{"compound": "amorphous gallium-zinc oxide (1:5 Ga:Zn)", "system": "Zn atom (neighbours O at 1.96, 1.97, 1.99 and 2.07 Å; H at 1.73 Å; nearest metal Zn at 2.93 Å; 1.73 Å from the defect) at interstitial H (charge 0; as H on metal; nearest metals Zn at 1.7 Å, Zn at 1.8 Å, Zn at 2.4 Å, Zn at 2.7 Å and Zn at 3.4 Å)", "method": "r²SCAN", "remark": "a learned potential made the glass; the structure isn't a minimum in HSE06; the isotropic part lacks core polarization; this form is never the stable one in HSE06", "isotropic ⁶⁷Zn hyperfine coupling [MHz]": -59.0, "principal ⁶⁷Zn hyperfine value (smallest in size) [MHz]": -47.2, "principal ⁶⁷Zn hyperfine value (middle in size) [MHz]": -49.9, "principal ⁶⁷Zn hyperfine value (largest in size) [MHz]": -80.0}
{"compound": "amorphous gallium-zinc oxide (1:1 Ga:Zn)", "system": "Zn atom (neighbours O at 1.87, 1.94, 2.04 and 2.28 Å; nearest metal Zn at 2.84 Å; 3.22 Å from the defect) at an O vacancy (charge +1; the missing O was bonded to 1 Ga and 2 Zn; nearest metals Ga at 1.5 Å, Zn at 2.1 Å, Zn at 2.2 Å, Ga at 2.9 Å and Ga at 3.2 Å)", "method": "HSE06 on r2SCAN geometries", "remark": "not checked against measurements; a learned potential made the glass; the isotropic part lacks core polarization; this form is never the stable one in HSE06", "isotropic ⁶⁷Zn hyperfine coupling [MHz]": 14.8, "principal ⁶⁷Zn hyperfine value (smallest in size) [MHz]": 14.1, "principal ⁶⁷Zn hyperfine value (middle in size) [MHz]": 14.4, "principal ⁶⁷Zn hyperfine value (largest in size) [MHz]": 15.7}
{"compound": "amorphous InGaZnO4", "system": "Zn atom (neighbours O at 1.87, 1.99 and 2.07 Å; H at 1.72 Å; nearest metal Ga at 2.95 Å; 1.72 Å from the defect) at an O vacancy holding one H (charge 0; as H on metal; the missing O was bonded to 1 Ga and 2 Zn; nearest metals Ga at 1.7 Å, Zn at 2.1 Å, In at 2.6 Å, Zn at 3.0 Å and Zn at 3.4 Å)", "method": "HSE06 on r2SCAN geometries", "remark": "not checked against measurements; a learned potential made the glass; the isotropic part lacks core polarization; this form is never the stable one in HSE06", "isotropic ⁶⁷Zn hyperfine coupling [MHz]": 16.0, "principal ⁶⁷Zn hyperfine value (smallest in size) [MHz]": 15.0, "principal ⁶⁷Zn hyperfine value (middle in size) [MHz]": 15.1, "principal ⁶⁷Zn hyperfine value (largest in size) [MHz]": 18.0}
{"compound": "a-InGaZnO (In:Ga:Zn = 2:1:3)", "system": "Zn atom (neighbours O at 1.93, 1.94, 2.11 and 2.17 Å; H at 2.05 Å; nearest metal Zn at 2.87 Å; 2.05 Å from the defect) at interstitial H (charge 0; as H on metal; nearest metals Zn at 1.7 Å, Zn at 1.8 Å, Zn at 2.1 Å, Zn at 3.5 Å and Ga at 3.5 Å)", "method": "LAK on r2SCAN geometries", "remark": "a learned potential made the glass; the structure isn't a minimum in HSE06; the isotropic part lacks core polarization; this form is never the stable one in HSE06", "isotropic ⁶⁷Zn hyperfine coupling [MHz]": -10.2, "principal ⁶⁷Zn hyperfine value (smallest in size) [MHz]": -5.0, "principal ⁶⁷Zn hyperfine value (middle in size) [MHz]": -12.1, "principal ⁶⁷Zn hyperfine value (largest in size) [MHz]": -13.4}
{"compound": "amorphous gallium-zinc oxide (5:1 Ga:Zn)", "system": "Zn atom (neighbours O at 2.01, 2.04, 2.05, 2.06 and 2.12 Å; nearest metal Ga at 2.93 Å; 5.01 Å from the defect) at an O vacancy (charge +1; the missing O was bonded to 2 Ga and 1 Zn; nearest metals Ga at 1.8 Å, Zn at 2.0 Å, Ga at 2.7 Å, Ga at 3.2 Å and Ga at 3.7 Å)", "method": "LAK on r2SCAN geometries", "remark": "not checked against measurements; a learned potential made the glass; the isotropic part lacks core polarization; this form is never the stable one in HSE06", "isotropic ⁶⁷Zn hyperfine coupling [MHz]": 10.5, "principal ⁶⁷Zn hyperfine value (smallest in size) [MHz]": 9.9, "principal ⁶⁷Zn hyperfine value (middle in size) [MHz]": 10.1, "principal ⁶⁷Zn hyperfine value (largest in size) [MHz]": 11.5}
{"compound": "a-InGaZnO (In:Ga:Zn = 1:1:2)", "system": "Zn atom (neighbours O at 1.83, 1.93 and 2.02 Å; nearest metal Zn at 2.65 Å; 6.43 Å from the defect) at an O vacancy holding one H (charge 0; as H on metal; the missing O was bonded to 1 In, 1 Ga and 2 Zn; nearest metals Zn at 1.9 Å, Ga at 2.0 Å, In at 2.1 Å, Zn at 2.3 Å and Zn at 3.4 Å)", "method": "r²SCAN", "remark": "not checked against measurements; a learned potential made the glass; it may ionize in a larger cell; the isotropic part lacks core polarization; this form is never the stable one in HSE06", "isotropic ⁶⁷Zn hyperfine coupling [MHz]": 21.1, "principal ⁶⁷Zn hyperfine value (smallest in size) [MHz]": 17.3, "principal ⁶⁷Zn hyperfine value (middle in size) [MHz]": 20.3, "principal ⁶⁷Zn hyperfine value (largest in size) [MHz]": 25.6}
{"compound": "a-InGaZnO (In:Ga:Zn = 1:1:4)", "system": "Zn atom (neighbours O at 1.92, 2.04, 2.08 and 2.11 Å; nearest metal Zn at 2.76 Å; 1.85 Å from the defect) at an O vacancy (charge +1; the missing O was bonded to 4 Zn; nearest metals Zn at 1.8 Å, Zn at 1.9 Å, Zn at 2.0 Å, Zn at 3.0 Å and Zn at 3.3 Å)", "method": "LAK on r2SCAN geometries", "remark": "not checked against measurements; a learned potential made the glass; it may ionize in a larger cell; the isotropic part lacks core polarization; this form is never the stable one in HSE06", "isotropic ⁶⁷Zn hyperfine coupling [MHz]": 17.2, "principal ⁶⁷Zn hyperfine value (smallest in size) [MHz]": 13.1, "principal ⁶⁷Zn hyperfine value (middle in size) [MHz]": 16.2, "principal ⁶⁷Zn hyperfine value (largest in size) [MHz]": 22.4}
{"compound": "amorphous gallium-zinc oxide (2:1 Ga:Zn)", "system": "Zn atom (neighbours O at 1.93, 1.95, 2.08 and 2.10 Å; H at 1.79 Å; nearest metal Zn at 2.94 Å; 1.79 Å from the defect) at interstitial H (charge 0; as H on metal; nearest metals Zn at 1.8 Å, Zn at 1.9 Å, Zn at 2.8 Å, Zn at 3.1 Å and Ga at 3.3 Å)", "method": "HSE06 on r2SCAN geometries", "remark": "a learned potential made the glass; the isotropic part lacks core polarization; this form is never the stable one in HSE06", "isotropic ⁶⁷Zn hyperfine coupling [MHz]": -43.9, "principal ⁶⁷Zn hyperfine value (smallest in size) [MHz]": -27.8, "principal ⁶⁷Zn hyperfine value (middle in size) [MHz]": -47.3, "principal ⁶⁷Zn hyperfine value (largest in size) [MHz]": -56.4}
{"compound": "amorphous In-Ga-Zn oxide (In:Ga:Zn = 1:3:2)", "system": "Zn atom (neighbours O at 1.92, 1.95, 1.98 and 1.99 Å; nearest metal Ga at 2.86 Å; 4.09 Å from the defect) at an O vacancy holding one H (charge 0; as H on metal; the missing O was bonded to 3 Ga; nearest metals Ga at 1.7 Å, Ga at 2.0 Å, Ga at 2.1 Å, Ga at 3.4 Å and Ga at 3.6 Å)", "method": "HSE06 on r2SCAN geometries", "remark": "not checked against measurements; a learned potential made the glass; the isotropic part lacks core polarization; this form is never the stable one in HSE06", "isotropic ⁶⁷Zn hyperfine coupling [MHz]": 13.0, "principal ⁶⁷Zn hyperfine value (smallest in size) [MHz]": 12.3, "principal ⁶⁷Zn hyperfine value (middle in size) [MHz]": 12.5, "principal ⁶⁷Zn hyperfine value (largest in size) [MHz]": 14.2}
{"compound": "amorphous In-Ga-Zn oxide (In:Ga:Zn = 2:1:2)", "system": "Zn atom (neighbours O at 1.93, 1.98 and 1.98 Å; nearest metal Ga at 2.85 Å; 1.85 Å from the defect) with the most spin in its sphere at an O vacancy (charge +1; the missing O was bonded to 1 In, 1 Ga and 1 Zn; nearest metals Zn at 1.8 Å, In at 1.9 Å, Ga at 2.4 Å, Zn at 3.0 Å and In at 3.3 Å)", "method": "HSE06 on r2SCAN geometries", "remark": "not checked against measurements; a learned potential made the glass; the isotropic part lacks core polarization; this form is never the stable one in HSE06", "isotropic ⁶⁷Zn hyperfine coupling [MHz]": 277, "principal ⁶⁷Zn hyperfine value (smallest in size) [MHz]": 267, "principal ⁶⁷Zn hyperfine value (middle in size) [MHz]": 269, "principal ⁶⁷Zn hyperfine value (largest in size) [MHz]": 296}
{"compound": "amorphous indium-zinc oxide (1:1 In:Zn)", "system": "Zn atom (neighbours O at 1.92, 1.98, 1.98 and 2.02 Å; nearest metal Zn at 3.06 Å; 4.19 Å from the defect) at interstitial H (charge 0; as H on metal; nearest metals Zn at 1.7 Å, In at 2.1 Å, In at 2.4 Å, In at 3.0 Å and In at 3.3 Å)", "method": "LAK on r2SCAN geometries", "remark": "a learned potential made the glass; the structure isn't a minimum in HSE06; the isotropic part lacks core polarization; this form is never the stable one in HSE06", "isotropic ⁶⁷Zn hyperfine coupling [MHz]": -10.5, "principal ⁶⁷Zn hyperfine value (smallest in size) [MHz]": -8.0, "principal ⁶⁷Zn hyperfine value (middle in size) [MHz]": -9.8, "principal ⁶⁷Zn hyperfine value (largest in size) [MHz]": -13.9}
{"compound": "amorphous indium-zinc oxide (1:3 In:Zn)", "system": "Zn atom (neighbours O at 1.94, 1.95, 1.97 and 2.03 Å; H at 1.85 Å; nearest metal Zn at 2.70 Å; 1.85 Å from the defect) at interstitial H (charge 0; as H on metal; nearest metals Zn at 1.7 Å, Zn at 1.9 Å, In at 2.1 Å, In at 2.7 Å and Zn at 3.1 Å)", "method": "r²SCAN", "remark": "a learned potential made the glass; the structure isn't a minimum in HSE06; the isotropic part lacks core polarization; this form is never the stable one in HSE06", "isotropic ⁶⁷Zn hyperfine coupling [MHz]": -36.9, "principal ⁶⁷Zn hyperfine value (smallest in size) [MHz]": -26.1, "principal ⁶⁷Zn hyperfine value (middle in size) [MHz]": -39.5, "principal ⁶⁷Zn hyperfine value (largest in size) [MHz]": -45.0}
{"compound": "amorphous gallium-zinc oxide (1:2 Ga:Zn)", "system": "Zn atom (neighbours O at 1.92, 1.95, 2.00 and 2.12 Å; nearest metal Zn at 2.77 Å; 5.04 Å from the defect) at an O vacancy (charge +1; the missing O was bonded to 1 Ga and 3 Zn; nearest metals Ga at 2.0 Å, Zn at 2.1 Å, Zn at 2.3 Å, Zn at 2.4 Å and Zn at 3.5 Å)", "method": "LAK on r2SCAN geometries", "remark": "not checked against measurements; a learned potential made the glass; the isotropic part lacks core polarization; this form is never the stable one in HSE06", "isotropic ⁶⁷Zn hyperfine coupling [MHz]": 15.4, "principal ⁶⁷Zn hyperfine value (smallest in size) [MHz]": 14.5, "principal ⁶⁷Zn hyperfine value (middle in size) [MHz]": 14.9, "principal ⁶⁷Zn hyperfine value (largest in size) [MHz]": 16.9}
{"compound": "amorphous indium-zinc oxide (1:2 In:Zn)", "system": "Zn atom (neighbours O at 1.94, 1.99, 2.06 and 2.24 Å; H at 1.66 Å; nearest metal Zn at 2.76 Å; 1.66 Å from the defect) at interstitial H (charge 0; as H on metal; nearest metals Zn at 1.7 Å, Zn at 1.8 Å, In at 2.8 Å, Zn at 2.9 Å and Zn at 3.3 Å)", "method": "HSE06 on r2SCAN geometries", "remark": "a learned potential made the glass; the structure isn't a minimum in HSE06; the isotropic part lacks core polarization; this form is never the stable one in HSE06", "isotropic ⁶⁷Zn hyperfine coupling [MHz]": -27.2, "principal ⁶⁷Zn hyperfine value (smallest in size) [MHz]": -12.9, "principal ⁶⁷Zn hyperfine value (middle in size) [MHz]": -27.8, "principal ⁶⁷Zn hyperfine value (largest in size) [MHz]": -40.9}
{"compound": "a-InGaZnO (In:Ga:Zn = 1:2:1)", "system": "Zn atom (neighbours O at 1.93, 1.93 and 2.08 Å; nearest metal Ga at 2.81 Å; 2.14 Å from the defect) at an O vacancy holding one H (charge 0; as H on metal; the missing O was bonded to 2 Ga and 1 Zn; nearest metals Ga at 1.6 Å, Zn at 2.1 Å, Ga at 2.3 Å, Ga at 3.1 Å and Zn at 3.1 Å)", "method": "HSE06 on r2SCAN geometries", "remark": "not checked against measurements; a learned potential made the glass; the isotropic part lacks core polarization; this form is never the stable one in HSE06", "isotropic ⁶⁷Zn hyperfine coupling [MHz]": 226, "principal ⁶⁷Zn hyperfine value (smallest in size) [MHz]": 214, "principal ⁶⁷Zn hyperfine value (middle in size) [MHz]": 217, "principal ⁶⁷Zn hyperfine value (largest in size) [MHz]": 245}
{"compound": "a-InGaZnO (In:Ga:Zn = 1:3:6)", "system": "Zn atom (neighbours O at 1.98, 2.00, 2.03 and 2.10 Å; nearest metal Ga at 3.19 Å; 2.49 Å from the defect) at interstitial H (charge 0; as H on metal; nearest metals Zn at 1.7 Å, In at 2.3 Å, Zn at 2.5 Å, Ga at 2.6 Å and Ga at 3.2 Å)", "method": "LAK on r2SCAN geometries", "remark": "a learned potential made the glass; the structure isn't a minimum in HSE06; the isotropic part lacks core polarization; this form is never the stable one in HSE06", "isotropic ⁶⁷Zn hyperfine coupling [MHz]": -7.6, "principal ⁶⁷Zn hyperfine value (smallest in size) [MHz]": -7.1, "principal ⁶⁷Zn hyperfine value (middle in size) [MHz]": -7.8, "principal ⁶⁷Zn hyperfine value (largest in size) [MHz]": -7.9}
{"compound": "amorphous In-Ga-Zn oxide (In:Ga:Zn = 3:1:2)", "system": "Zn atom (neighbours O at 1.91, 1.94, 2.00 and 2.04 Å; nearest metal In at 3.05 Å; 4.03 Å from the defect) at interstitial H (charge 0; as H on metal; nearest metals Zn at 1.9 Å, In at 2.1 Å, In at 2.4 Å, Zn at 2.8 Å and In at 3.3 Å)", "method": "HSE06 on r2SCAN geometries", "remark": "a learned potential made the glass; the structure isn't a minimum in HSE06; the isotropic part lacks core polarization; this form is never the stable one in HSE06", "isotropic ⁶⁷Zn hyperfine coupling [MHz]": -3.7, "principal ⁶⁷Zn hyperfine value (smallest in size) [MHz]": -0.9, "principal ⁶⁷Zn hyperfine value (middle in size) [MHz]": -4.4, "principal ⁶⁷Zn hyperfine value (largest in size) [MHz]": -5.7}
{"compound": "amorphous indium-zinc oxide (1:5 In:Zn)", "system": "Zn atom (neighbours O at 1.91, 1.96, 2.02 and 2.18 Å; H at 1.74 Å; nearest metal Zn at 2.65 Å; 1.74 Å from the defect) at interstitial H (charge 0; as H on metal; nearest metals Zn at 1.7 Å, Zn at 2.2 Å, Zn at 2.6 Å, In at 2.6 Å and Zn at 2.6 Å)", "method": "LAK on r2SCAN geometries", "remark": "a learned potential made the glass; the isotropic part lacks core polarization; this form is never the stable one in HSE06", "isotropic ⁶⁷Zn hyperfine coupling [MHz]": 1.3, "principal ⁶⁷Zn hyperfine value (smallest in size) [MHz]": -5.3, "principal ⁶⁷Zn hyperfine value (middle in size) [MHz]": -10.2, "principal ⁶⁷Zn hyperfine value (largest in size) [MHz]": 19.4}